Q: What does r2SCAN+rVV10 give for hexagonal Mo2Se3S (space group P-6m2) (temp. 600 K)?
A: The median group speed of heat-carrying modes in the direction of poorest heat conduction is 1.5 km s⁻¹ and the median lifetime of heat-carrying phonons along the direction of lowest thermal conductivity is 89 ps.

Q: What does r2SCAN give for rhombohedral NaErS2 (space group R-3m) (temp. 600 K)?
A: The median group speed of heat-carrying modes in the direction of poorest heat conduction is 1.9 km s⁻¹ and the median lifetime of heat-carrying phonons along the direction of lowest thermal conductivity is 12 ps.

Task: estimate the r2SCAN+rVV10 result for rhombohedral Mg2P2Se6 (space group R-3) (temp. 300 K).
Answer: median group speed of heat-carrying modes in the direction of poorest heat conduction 1.5 km s⁻¹ and median lifetime of heat-carrying phonons along the direction of lowest thermal conductivity 46 ps

Task: estimate the r2SCAN result for orthorhombic CuAuIn2S4 (space group Fmm2) (temp. 300 K).
Answer: median group speed of heat-carrying modes in the direction of poorest heat conduction 1.5 km s⁻¹ and median lifetime of heat-carrying phonons along the direction of lowest thermal conductivity 39 ps

Q: What does r2SCAN give for orthorhombic BaMnO2Se (space group Cmcm) (temp. 300 K)?
A: The median speed of heat-carrying phonons along the highest-κ direction is 4.9 km s⁻¹ and the median lifetime of phonons carrying heat along the best-conducting direction is 3.2 ps.

Task: estimate the r2SCAN+rVV10 result for hexagonal NaSnN (space group P6_3mc) (temp. 600 K).
Answer: median speed of heat-carrying phonons along the highest-κ direction 2.3 km s⁻¹ and median lifetime of phonons carrying heat along the best-conducting direction 5.9 ps

Task: estimate the r2SCAN result for tetragonal Mn2Ga5 (space group P4/mbm) (temp. 600 K).
Answer: median group speed of heat-carrying modes in the direction of poorest heat conduction 1.7 km s⁻¹ and median lifetime of heat-carrying phonons along the direction of lowest thermal conductivity 2.9 ps

Task: estimate the r2SCAN result for tetragonal CdZn4O5 (space group I-4m2) (temp. 300 K).
Answer: median speed of heat-carrying phonons along the highest-κ direction 1.8 km s⁻¹ and median lifetime of phonons carrying heat along the best-conducting direction 14 ps

Q: What does r2SCAN give for magnesium metasilicate post-perovskite (space group Cmcm) (temp. 300 K)?
A: The median speed of heat-carrying phonons along the highest-κ direction is 4.7 km s⁻¹ and the median lifetime of phonons carrying heat along the best-conducting direction is 1.7 ps.

Task: estimate the r2SCAN result for orthorhombic BaYAgS3 (space group Cmcm) (temp. 600 K).
Answer: median group speed of heat-carrying modes in the direction of poorest heat conduction 1.7 km s⁻¹ and median lifetime of heat-carrying phonons along the direction of lowest thermal conductivity 8.3 ps

Q: What does r2SCAN give for IrO2 (space group P42/mnm) (at 300 K)?
A: The median speed of heat-carrying phonons along the highest-κ direction is 3.0 km s⁻¹ and the median lifetime of phonons carrying heat along the best-conducting direction is 48 ps.

Task: estimate the r2SCAN+rVV10 result for tetragonal AuAlSe2 (space group P4_2/m) (temp. 600 K).
Answer: median speed of heat-carrying phonons along the highest-κ direction 2.1 km s⁻¹ and median lifetime of phonons carrying heat along the best-conducting direction 4.7 ps

Q: What does r2SCAN give for Sr2GaGeN (space group P21/m) (at 300 K)?
A: The median speed of heat-carrying phonons along the highest-κ direction is 1.7 km s⁻¹ and the median lifetime of phonons carrying heat along the best-conducting direction is 11 ps.

Task: estimate the r2SCAN result for tetragonal EuBi2O4Br (space group P4/mmm) (temp. 600 K).
Answer: median speed of heat-carrying phonons along the highest-κ direction 1.9 km s⁻¹ and median lifetime of phonons carrying heat along the best-conducting direction 6.4 ps

Q: What does r2SCAN give for monoclinic Li2Ba2US5 (space group C2/m) (temp. 300 K)?
A: The median speed of heat-carrying phonons along the highest-κ direction is 1.8 km s⁻¹ and the median lifetime of phonons carrying heat along the best-conducting direction is 12 ps.

Q: What does r2SCAN give for trigonal Cs3GdSb2O6 (space group P-3m1) (temp. 300 K)?
A: The median speed of heat-carrying phonons along the highest-κ direction is 1.7 km s⁻¹ and the median lifetime of phonons carrying heat along the best-conducting direction is 18 ps.